Formula, Case, Functional, Remark, "Reaction energy E_rxn, non-interacting separate adsorbates [eV]"
formation of iPr-amd* and SiCl3* from SiCl3N(C(CH3)(NCH(CH3)2))(CH(CH3)2)* on the CoSi2(111) surface terminated by Si atoms, "iPr-amd: N,N'-diisopropylacetamidinate", RPBE//rev-vdW-DF2, "not checked against measurements; a lower, chelated state may have been missed", -0.60
HCN(ads) → CH(ads) + N(ads) on Ir(111) at a C precoverage of 3.9 nm⁻², surface cell area 1.03 nm², optB88-vdW//rev-vdW-DF2, not checked against measurements; the search may have missed a lower arrangement of the layer, -0.10